Computed values

Q: What does DFT-r2SCAN give for hexagonal TiBeSi (P6$_3$/mmc, No. 194)?
A: The formation energy is -0.55 eV per atom.

Q: What does DFT-r2SCAN give for orthorhombic SrNi$_2$Ge (Cmcm, No. 63)?
A: The formation energy is -0.36 eV per atom.

Task: estimate the DFT-PBE result for tetragonal LiZr$_2$In$_3$ (P4/mmm, No. 123).
Answer: formation energy -0.32 eV per atom

Task: estimate the r2SCAN+rVV10 result for RbIn4 (I4/mmm).
Answer: formation energy -0.24 eV per atom

Task: estimate the r2SCAN+rVV10 result for ZrNI (P42/nmc).
Answer: formation energy -1.64 eV per atom

Task: estimate the DFT-r2SCAN result for trigonal K$_2$Ag$_3$BH$_4$ (P3m1, No. 156).
Answer: formation energy -0.24 eV per atom

Q: What does DFT-r2SCAN give for monoclinic HfTaNb$_4$ (Pm, No. 6)?
A: The formation energy is 0.04 eV per atom.

Q: What does DFT-r2SCAN give for rhombohedral TlBiF$_6$ (R$\bar{3}$, No. 148)?
A: The formation energy is -2.09 eV per atom.

Q: What does DFT-r2SCAN give for monoclinic TaSbO$_4$ (C2/c, No. 15)?
A: The formation energy is -2.42 eV per atom.

Task: estimate the DFT-r2SCAN result for monoclinic Th$_2$As$_2$O (P2$_1$/c, No. 14).
Answer: formation energy -2.23 eV per atom

Q: What does DFT-r2SCAN give for orthorhombic potassium cyanate (Amm2, No. 38)?
A: The formation energy is -1.06 eV per atom.

Experimentally, Bi2GeTe4 (R-3m) has a formation enthalpy of -114 kJ/mol.
Task: estimate the HSE06+D3 result for Bi2GeTe4 (R-3m).
Answer: formation energy -0.20 eV per atom

Task: estimate the r2SCAN+rVV10 result for tetragonal CsInSe$_2$ (I4/mcm, No. 140).
Answer: formation energy -1.13 eV per atom

Q: What does r2SCAN+rVV10 give for monoclinic Li$_{11}$Ta$_3$O$_9$F$_4$ (Cm, No. 8)?
A: The formation energy is -2.75 eV per atom.

Q: What does r2SCAN+rVV10 give for tetragonal NaAcSb$_2$S (P4/nmm, No. 129)?
A: The formation energy is -1.26 eV per atom.

Task: estimate the DFT-r2SCAN result for hexagonal La$_2$CuPaO$_6$ (P6$_3$/mmc, No. 194).
Answer: formation energy -3.39 eV per atom

Task: estimate the DFT-r2SCAN result for rhombohedral CaPrNi$_2$O$_6$ (R32, No. 155).
Answer: formation energy -2.15 eV per atom

Measurements on Na2O2 (P-62m) find a formation enthalpy of -119.2 kcal/mol (298 K).
Q: What does DFT-r2SCAN give for hexagonal sodium peroxide (P$\bar{6}$2m, No. 189)?
A: The formation energy is -1.22 eV per atom.

Q: What does r2SCAN+rVV10 give for hexagonal SrZn$_5$ (P6/mmm, No. 191)?
A: The formation energy is -0.23 eV per atom.

Q: What does DFT-r2SCAN give for trigonal Rb$_2$TlI$_3$ (P$\bar{3}$m1, No. 164)?
A: The formation energy is -1.40 eV per atom.

Task: estimate the DFT-r2SCAN result for trigonal cesium hexafluorozirconate (P$\bar{3}$m1, No. 164).
Answer: formation energy -3.69 eV per atom

Q: What does DFT-r2SCAN give for hexagonal ThCu$_2$ (P6/mmm, No. 191)?
A: The formation energy is -0.18 eV per atom.

Task: estimate the DFT-r2SCAN result for orthorhombic CsHfF$_5$ (Amm2, No. 38).
Answer: formation energy -3.73 eV per atom

Q: What does r2SCAN+rVV10 give for BiO(IO3) (Pca21)?
A: The formation energy is -0.86 eV per atom.

Q: What does DFT-r2SCAN give for tetragonal TiGaAl$_2$ (I4/mmm, No. 139)?
A: The formation energy is -0.44 eV per atom.

Q: What does DFT-PBE give for tetragonal CaRhGeH (P4/nmm, No. 129)?
A: The formation energy is -0.69 eV per atom.

Task: estimate the r2SCAN+rVV10 result for monoclinic ordered KTa$_{0.5}$Nb$_{0.5}$O$_3$ (Cm, No. 8).
Answer: formation energy -2.91 eV per atom

Task: estimate the DFT-r2SCAN result for hexagonal SnAgLa3S7 (P63, hexagonal).
Answer: formation energy -1.76 eV per atom

Q: What does DFT-r2SCAN give for tetragonal CsRh$_2$Cd$_4$ (P4/mmm, No. 123)?
A: The formation energy is -0.06 eV per atom.

Task: estimate the r2SCAN+rVV10 result for hexagonal ordered LiMg$_{1.5}$Hg$_{1.5}$ (P6$_3$/mcm, No. 193).
Answer: formation energy -0.28 eV per atom

Q: What does r2SCAN+rVV10 give for trigonal ZrBrCl (P$\bar{3}$m1, No. 164)?
A: The formation energy is -1.77 eV per atom.

Task: estimate the DFT-r2SCAN result for cubic LuPd$_2$Zn (Fm$\bar{3}$m, No. 225).
Answer: formation energy -0.77 eV per atom